DFT-PBEsol gives Zn substituting for In (site 1 of 2) in In3GaTe4 (P-1) (1 in 12) an electronic density of states near the Fermi level (within about 0.4 eV) of 0.383 states/eV per atom.
DFT-PBEsol gives FeCoTi2 (Fm-3m) an electronic density of states near the Fermi level (within about 0.4 eV) of 0.752 states/eV per atom, a spin polarization near E_F of 30.51 %, a polycrystalline shear modulus in the Voigt-Reuss-Hill approximation of 77.48 GPa, a Hill-averaged Young's modulus of 205.1 GPa, a max. atomic spin moment m_s of 0.709 Bohr magnetons and a ΔE_mix vs. Pm-3m FeTi and Pm-3m CoTi of 4.313 meV/atom.